LiNbF6 (R-3, #148) by r2SCAN+rVV10, averaged at 300 K → average hole effective mass 15.83 m_0
HoMnO3 (Pnma) by r2SCAN+rVV10, without spin-orbit coupling, averaged at 300 K, over all directions → average hole effective mass 2.12 m_0
LiGaMo2O8 (P-1) by r2SCAN+rVV10, averaged at 300 K → average hole effective mass 9.57 m_0
CuMg2InS4 (I-42m, #121) by r2SCAN, averaged at 300 K, over all directions → average hole effective mass 2.23 m_0
CdGa4As4S (R3m, #160) by r2SCAN+rVV10, without spin-orbit coupling, averaged at 300 K, over all directions → average hole effective mass 0.53 m_0
MgZn2Te3 (Cc, #9) by r2SCAN+rVV10, averaged at 300 K → average hole effective mass 0.62 m_0
Sn2P2Se6 (P21/c, #14) by r2SCAN+rVV10, without spin-orbit coupling, averaged at 300 K, over all directions → average hole effective mass 0.81 m_0
Cs2BaNb2O7 (Fmm2, #42) by r2SCAN, without spin-orbit coupling, averaged at 300 K, over all directions → average hole effective mass 3.43 m_0
PbCN2 (Pnma) by r2SCAN+rVV10, without spin-orbit coupling, averaged at 300 K, over all directions → average hole effective mass 0.89 m_0
ilmenite-type CuVO3 (R-3, #148) by r2SCAN, averaged at 300 K, over all directions → average hole effective mass 4.44 m_0
Ba3GeO5 (I4/mcm, #140) by r2SCAN, averaged at 300 K, over all directions → average hole effective mass 1.40 m_0
PrCuS2 (P21/c, #14) by r2SCAN+rVV10, without spin-orbit coupling, averaged at 300 K, over all directions → average hole effective mass 0.69 m_0
Ho3ScO6 (R-3) by a calculation of effective masses (r2SCAN on HSE06's structure, without spin-orbit coupling) → average hole effective mass 5.65 m_0, m_h* along the lightest direction 4.50 m_0, effective hole mass m_h* along the direction of largest mass 11.6 m_0, valence-band DOS effective mass 11.22 m_0, energy separation between the highest and second-highest valence bands at the VBM k-point 0.00 eV, smallest energy separation to the next band among states near the valence band maximum 0.00 eV
CuAlP2S6 (R3, #146) by r2SCAN, averaged at 300 K, over all directions → average hole effective mass 1.32 m_0
CdSe (P63mc, #186) by r2SCAN+rVV10, averaged at 300 K → average hole effective mass 1.13 m_0 [experiment: CdSe (wurtzite, P63mc): hole mass = 0.63 m_e (density-of-states, valence band v1)]
Ga4SnS4 (Pa-3, #205) by r2SCAN, averaged at 300 K, over all directions → average hole effective mass 1.16 m_0
Cu2Al2SeS3 (C2, #5) by r2SCAN, averaged at 300 K, over all directions → average hole effective mass 1.18 m_0
CdBe2Te3 (Fdd2, #43) by r2SCAN+rVV10, averaged at 300 K → average hole effective mass 0.51 m_0
Ag16Ge7SiO24 (P1, #1) by a calculation of effective masses (r2SCAN on HSE06's structure, without spin-orbit coupling) → average hole effective mass 2.62 m_0, m_h* along the lightest direction 2.12 m_0, effective hole mass m_h* along the direction of largest mass 4.67 m_0, valence-band DOS effective mass 3.51 m_0, energy separation between the highest and second-highest valence bands at the VBM k-point 0.16 eV, smallest energy separation to the next band among states near the valence band maximum 0.01 eV
Ta3O6N (Cm, #8) by r2SCAN+rVV10, averaged at 300 K → average hole effective mass 24.00 m_0
Cu2HgSiS4 (Pmn21) by r2SCAN+rVV10, averaged at 300 K → average hole effective mass 1.11 m_0
AgAlS2 (P3m1, #156) by r2SCAN, averaged at 300 K, over all directions → average hole effective mass 0.93 m_0
Dy3NSe3 (Pnma, #62) by r2SCAN+rVV10, without spin-orbit coupling, averaged at 300 K, over all directions → average hole effective mass 0.92 m_0
monazite-type LaAsO4 by r2SCAN+rVV10, averaged at 300 K → average hole effective mass 3.49 m_0